Ni2InGa2 (P-3m1) by HSE06 (remark: doubtful: it includes the strain energy of another functional's geometry) => formation energy per atom -0.34 eV atom⁻¹